DFT results

1. Al3 Cu1 Pt1 Ti1 (Pmm2, no. 25): DFT-PBEsol density of states within about 0.2 eV of the Fermi level 0.504 states/eV per atom, shear modulus (Hill average) 50.83 GPa, Young's modulus (Hill average) 133.9 GPa, Drude plasma energy (mean over directions) 3.512 eV, resistivity times mean free path, ρλ (mean over directions) 16.97 10⁻¹⁶ Ω m², Poisson's ratio (Hill average) 0.317
2. In3SbTe2 (P-3m1): DFT-PBEsol density of states within about 0.2 eV of the Fermi level 0.303 states/eV per atom, Drude plasma energy (mean over directions) 5.694 eV, Drude plasma energy (in the basal plane) 5.676 eV, Drude plasma energy (along c) 5.732 eV, resistivity times mean free path, ρλ (mean over directions) 17.73 10⁻¹⁶ Ω m², resistivity times mean free path, ρλ (in the basal plane) 17.61 10⁻¹⁶ Ω m²
3. Nb1 Ru1 Ti1 W1 (Pmmm, no. 47): DFT-r2SCAN density of states within about 0.2 eV of the Fermi level 0.555 states/eV per atom, mean Fermi velocity 4.892 10⁵ m/s, Drude plasma energy (mean over directions) 5.809 eV, resistivity times mean free path, ρλ (mean over directions) 9.492 10⁻¹⁶ Ω m²
4. Cd1 Ir7 (Fm3̄m, no. 225), cell parameters taken from Ir₇In: DFT-PBEsol (remark: doubtful) density of states within about 0.2 eV of the Fermi level 0.802 states/eV per atom